First-principles data

According to r2SCAN+SOC, trigonal Pt2Ni3Pb4 [P3m1, #156] (-1.5% biaxial strain in the (0001) plane) has a near-Fermi-level density of states (DOS, window half-width ≈ 0.2 eV) of 0.503 states/eV per atom, an energy difference ΔE with respect to the unstrained lattice of 5.715 meV per atom and an average in-plane stress (tensile positive) of -3.274 GPa.
According to TM, tetragonal Sb5Se4 [I4/m, #87] has a near-Fermi-level density of states (DOS, window half-width ≈ 0.2 eV) of 0.342 states/eV per atom.